PBEsol on r²SCAN geometries run on intermetallic ScAl [Pm-3m, no. 221] finished: energy of formation = -0.47 eV per atom